r2SCAN gives N substituting for O (site 3 of 4) in SnSiO4 (Pc) (12.5% N) a cell parameter a of 5.339 Å, a cell parameter along the b axis of 5.467 Å, a cell parameter along the c axis of 9.026 Å, a d_avg (doped site to nearest atom) of 1.743 Å and a volumetric strain based on volume per atom of 1.944 %.